Calculated properties

monoclinic HfO2 in P21/c, Se on O's site, charge +1, spin 1/2, on the O site with 3 Hf at a mean 2.08 Å, about C1 symmetry, nucleus: Se with 2 O at 2.44 to 2.55 Å and 4 Hf at 2.49 to 2.91 Å, part of the defect and with the most spin; DD-PBE0 on HSE06 geometries (remark: this charge is never the stable one); atomic spin population (Voronoi partitioning): 0.535 electrons